DFT results

Within DFT-PBEsol, orthorhombic AlNbO₄ (space group Cmmm, orthorhombic) (remark: without LO-TO splitting) is found to have a highest Γ-point phonon frequency of 820 cm-1.
Within DFT-PBEsol, K2YO6Cl (space group Fm-3m) (remark: doubtful: two programs disagree under PBEsol; without LO-TO splitting) is found to have a highest Γ-point phonon frequency of 716 cm-1.
Within DFT (r2SCAN), tetragonal B₃N₂As (space group I4̄m2, tetragonal) (+1.5% uniaxial strain along [110]) (remark: without LO-TO splitting) is found to have a highest Γ-point phonon frequency of 1000 cm-1.
orthorhombic InGaCdO₄ (space group Imma, orthorhombic) was studied in DFT-PBEsol (remark: without LO-TO splitting), where its highest Γ-point phonon frequency equals 627 cm-1.
Within DFT-PBEsol, orthorhombic WGeSi (space group Fdd2, orthorhombic) (remark: without LO-TO splitting) is found to have a highest Γ-point phonon frequency of 341 cm-1.
Within MACE-MPA-0+D3(BJ) (machine-learned potential), trigonal ordered HfS₁.₅Se₀.₅ (space group P3̄m1, trigonal) (remark: without LO-TO splitting) is found to have a highest Γ-point phonon frequency of 326 cm-1.
InAl2GaP2Sb2 (space group Pm) (on the lattice of InAl2GaAs2Sb2) was studied in DFT-PBEsol (remark: without LO-TO splitting), where its highest Γ-point phonon frequency equals 398 cm-1.
LiNbO2 (space group P63/mmc) (+1% biaxial strain in the (10-10) plane) was studied in DFT-PBEsol (remark: without LO-TO splitting), where its highest Γ-point phonon frequency equals 696 cm-1.